Compound  Symmetry  Theory  ρ × λ (worst axis) [×10⁻¹⁶ Ω m²]
orthorhombic CaRhAl4  Pmma, no. 51  r2SCAN  29.6